formula & symmetry & case & method & result \\
\hline
ZrSnS$_4$ & - & 2D form, in-plane ε$_{xx}$ = ε$_{yy}$ = -1% & MACE-MPA-0 (machine-learned potential) & E(ε) − E(0) 2.322 meV atom⁻¹; avg. in-plane σ$_{2D}$ (tension > 0) -0.960 N/m \\
trigonal YSc$_2$In$_3$N$_6$ & P3m1 & +1% equibiaxial strain in (0001) & GGA-PBEsol & E(ε) − E(0) 3.103 meV atom⁻¹; direction-averaged in-plane stress σ$_{ip}$ (positive for tension) 4.025 GPa \\
trigonal magnesium germanium nitride & P3m1 & -0.75% equibiaxial strain in (0001) & GGA-PBEsol & E(ε) − E(0) 1.615 meV atom⁻¹; direction-averaged in-plane stress σ$_{ip}$ (positive for tension) -2.476 GPa \\
orthorhombic silica & Ima2 & +1% equibiaxial strain in (001) & PET-OMat-S (machine-learned potential) & E(ε) − E(0) 1.419 meV atom⁻¹; direction-averaged in-plane stress σ$_{ip}$ (positive for tension) 1.235 GPa \\
Hf3ZrO8 & P1 & +3% shear strain between [010] and [001] & SevenNet-l3i5 (machine-learned potential) & E(ε) − E(0) 2.823 meV atom⁻¹; shear stress σ$_s$ 2.540 GPa \\
rhombohedral ScAlIn$_2$O$_6$ & R3 & +1.2% equibiaxial strain in (10$\bar{1}$0) & GGA-PBEsol & E(ε) − E(0) 2.664 meV atom⁻¹; direction-averaged in-plane stress σ$_{ip}$ (positive for tension) 3.432 GPa \\
AgAlMo2O8 & P2 & -4.5% biaxial strain in the (001) plane & GGA-PBE & E(ε) − E(0) 31.10 meV atom⁻¹; direction-averaged in-plane stress σ$_{ip}$ (positive for tension) -10.22 GPa \\
tetragonal Ti$_2$PdZn & P4/mmm & (001) biaxial strain, ε$_∥$ = +2%, ε$_⊥$ = 0 & MACE-MPA-0 (machine-learned potential) & E(ε) − E(0) 9.507 meV atom⁻¹; direction-averaged in-plane stress σ$_{ip}$ (positive for tension) 4.591 GPa \\
tetragonal perovskite SRO & I4/mcm & +1% equibiaxial strain in (001) & MACE-MPA-0 (machine-learned potential) & E(ε) − E(0) 1.310 meV atom⁻¹; direction-averaged in-plane stress σ$_{ip}$ (positive for tension) 1.670 GPa \\
orthorhombic ordered Ca$_{0.5}$Sr$_{0.5}$TiO$_3$ & Pmm2 & +2.25% uniaxial strain parallel to [100] & r²SCAN & E(ε) − E(0) 4.654 meV atom⁻¹; uniaxial stress (tension positive) 5.568 GPa \\
CsCl-type CoSi & Pm-3m & +2.4% biaxial strain in the (111) plane & PET-OMat-S (machine-learned potential) & E(ε) − E(0) 11.68 meV atom⁻¹; direction-averaged in-plane stress σ$_{ip}$ (positive for tension) 7.172 GPa \\
HfWN2 & P-6 & +1.6% biaxial strain in the (0001) plane & SevenNet-l3i5 (machine-learned potential) & E(ε) − E(0) 5.605 meV atom⁻¹; direction-averaged in-plane stress σ$_{ip}$ (positive for tension) 4.309 GPa \\
hexagonal ordered Ge$_{1.5}$Si$_{1.5}$N$_4$ & P$\bar{6}$ & +0.5% equibiaxial strain in (0001) & optB88-vdW & E(ε) − E(0) 0.893 meV atom⁻¹; direction-averaged in-plane stress σ$_{ip}$ (positive for tension) 2.328 GPa \\
tetragonal ordered InP$_{0.5}$As$_{0.5}$ & P$\bar{4}$m2 & strained +2.25% in shear between [001] and [100] & SevenNet-l3i5+D3(BJ) (machine-learned potential) & E(ε) − E(0) 1.440 meV atom⁻¹; shear stress σ$_s$ 0.756 GPa \\
tetragonal ordered Ge$_{0.5}$Si$_{2.5}$N$_4$ & I$\bar{4}$ & (100) biaxial strain, ε$_∥$ = +4.5%, ε$_⊥$ = 0 & r²SCAN & E(ε) − E(0) 68.03 meV atom⁻¹; direction-averaged in-plane stress σ$_{ip}$ (positive for tension) 22.69 GPa \\
GeSi4 & R-3m & +1.5% uniaxial strain along [1-100], other dimensions held & Tersoff (force field) & E(ε) − E(0) 2.526 meV atom⁻¹; uniaxial stress (tension positive) 2.585 GPa \\
rhombohedral Sb$_3$As & R$\bar{3}$m & -1.5% equibiaxial strain in (0001) & PET-OMAD-S (machine-learned potential) & E(ε) − E(0) 2.891 meV atom⁻¹; direction-averaged in-plane stress σ$_{ip}$ (positive for tension) -1.137 GPa \\
tetragonal ordered Sn$_{0.5}$Ge$_{0.25}$Si$_{0.25}$ & P$\bar{4}$m2 & -0.5% uniaxial strain parallel to [110] & GGA-PBEsol & E(ε) − E(0) 0.134 meV atom⁻¹; uniaxial stress (tension positive) -0.242 GPa \\
rhombohedral ordered Sc$_{0.5}$Ga$_{0.5}$N & R$\bar{3}$m & (0001) biaxial strain, ε$_∥$ = +1%, ε$_⊥$ = 0 & PET-OMat-S (machine-learned potential) & E(ε) − E(0) 3.360 meV atom⁻¹; direction-averaged in-plane stress σ$_{ip}$ (positive for tension) 4.970 GPa \\
tetragonal LaAu$_2$Si$_2$ & I4/mmm & -1% equibiaxial strain in (001) & PET-MAD-S 1.6 (machine-learned potential) & E(ε) − E(0) 2.097 meV atom⁻¹; direction-averaged in-plane stress σ$_{ip}$ (positive for tension) -1.770 GPa \\
trigonal NbTiSe$_3$Te & P3m1 & +1.5% equibiaxial strain in (0001) & r²SCAN+rVV10 & E(ε) − E(0) 5.176 meV atom⁻¹; direction-averaged in-plane stress σ$_{ip}$ (positive for tension) 2.340 GPa \\
trigonal GaAl$_2$As$_3$ & P3m1 & uniaxial strain ∥ [1$\bar{1}$00]: +1.6%, transverse dimensions constant & GFN1-xTB (tight binding) & E(ε) − E(0) 1.875 meV atom⁻¹; uniaxial stress (tension positive) 1.655 GPa \\
monoclinic ZrSn$_2$S$_6$ & C2/m & -1.5% equibiaxial strain in (001) & r²SCAN+D3(BJ) & E(ε) − E(0) 5.377 meV atom⁻¹; direction-averaged in-plane stress σ$_{ip}$ (positive for tension) -2.482 GPa \\
GeSi2O6 & C2 & -1% biaxial strain in the (001) plane & GGA-PBEsol & E(ε) − E(0) 0.918 meV atom⁻¹; direction-averaged in-plane stress σ$_{ip}$ (positive for tension) -0.767 GPa \\